Crystal, Space group, Method, Energy above the hull (EAH) [meV per atom], Calculated density [g cm⁻³]
copper nickel fluoride (Cu2NiF8), P21/c, r2SCAN+U, 92, 4.37